Simulation summary

Formula; Case; Method; Remark; Core-level Mo 3d5/2 binding energy (from the Fermi level, calibrated to one measured line) [eV]; Core-level Mo 3d5/2 binding-energy shift (relative to the substrate's own line) [eV]; Initial-state part of the Mo 3d5/2 shift (relative to the substrate's own line) [eV]; Final-state (screening) part of the Mo 3d5/2 shift (relative to the substrate's own line) [eV]
Mo(110), with half a layer of O in threefold hollows (2×1); "surface Mo atom (bonded to O and 10 Mo, and to N of the adsorbate; 1.0 Å below the adsorbate-free surface's top heavy atom) beside intact adsorbed Ti(NMe2)4, coverage 0.89 per nm²"; r²SCAN ΔSCF on r²SCAN+rVV10 geometries; "its lab check passed, but had no case like this; at best metastable, as a reacted form is lower"; 228.21; 0.31; 0.45; -0.14